First-principles data

amorphous InGaZnO4 (cooled at 270 K/ps), O atom (bonded to 1 Ga and 3 Zn; 3.23 Å from the defect) at an O vacancy (charge 0; the missing O was bonded to 2 In and 2 Zn; nearest metals In at 1.4 Å, Zn at 2.0 Å, Zn at 2.0 Å, Zn at 3.3 Å and Ga at 3.3 Å) | HSE06 on r2SCAN geometries (remark: such values missed their lab check; a learned potential made the glass; the structure isn't a minimum in HSE06; includes a lasting rearrangement of the glass) | C_Q (e²qQ/h) of ¹⁷O -3.49 MHz